Crystal & Theory & Remark & Cahill-Pohl minimum thermal conductivity at 300 K [W/m-K] & High-temperature minimum thermal conductivity (Cahill model) [W/m-K] & Longitudinal speed of sound [km s⁻¹] & Shear wave speed [km s⁻¹] \\
\hline
Ge40As26Se34 glass (at.%) & r2SCAN+rVV10 & a learned potential made the glass; its conductivities tend to be high & 0.39 & 0.41 & 3.03 & 1.70 \\
Ge31Te6Se63 glass (at.%) & r2SCAN+rVV10 & a learned potential made the glass; its conductivities tend to be high & 0.25 & 0.25 & 2.15 & 1.18 \\
(ZrO2)0.35(HfO2)0.316(Ta2O5)0.13(TiO2)0.203 glass & r2SCAN+rVV10 & a learned potential made the glass & 0.93 & 1.0 & 4.93 & 2.54 \\
(SiO2)0.82(La2O3)0.06(MgO)0.087(K2O)0.033 glass & r2SCAN+rVV10 & a learned potential made the glass & 0.97 & 1.1 & 5.35 & 3.13 \\
20Li2O·80GeO2 glass & r2SCAN+rVV10 & a learned potential made the glass & 0.89 & 0.98 & 4.41 & 2.52 \\
(Al2O3)0.37(BaO)0.342(SiO2)0.219(ZrO2)0.068 glass & r2SCAN+rVV10 & a learned potential made the glass & 0.88 & 0.97 & 5.00 & 2.71 \\
amorphous Ti68Nb32 oxide & r2SCAN+rVV10 & a learned potential made the glass & 1.1 & 1.3 & 5.82 & 3.13 \\
amorphous Hf45Zr23Si18Al14 oxynitride with 23% N & r2SCAN+rVV10 & a learned potential made the glass & 1.0 & 1.2 & 5.41 & 2.88 \\
Ge5As27Se68 glass (at.%) & r2SCAN+rVV10 & a learned potential made the glass; its conductivities tend to be high & 0.25 & 0.25 & 2.10 & 1.12 \\
(In2O3)0.439(SiO2)0.288(MgO)0.273 glass & r2SCAN+rVV10 & a learned potential made the glass & 0.94 & 1.1 & 5.13 & 2.63 \\
amorphous Si56Ca32Al12 oxide & r2SCAN+rVV10 & a learned potential made the glass & 1.0 & 1.2 & 5.56 & 3.30 \\
amorphous Ge44Se56 & r2SCAN+rVV10 & a learned potential made the glass; its conductivities tend to be high & 0.32 & 0.33 & 2.59 & 1.40 \\
Sb39Te21Se40 glass (at.%) & r2SCAN+rVV10 & a learned potential made the glass; its conductivities tend to be high & 0.25 & 0.25 & 2.24 & 1.19 \\
Si49C23N19H9 glass (2.643 g/cc) & r2SCAN+rVV10 & a learned potential made the glass & 1.5 & 2.2 & 9.46 & 5.87 \\
amorphous Zn54In22Sn19Ga5 oxide & r2SCAN+rVV10 & a learned potential made the glass & 0.93 & 1.0 & 5.11 & 2.53 \\
amorphous N49Si46B5 at 2.811 g/cm³ & r2SCAN+rVV10 & a learned potential made the glass & 1.5 & 2.2 & 9.63 & 5.67 \\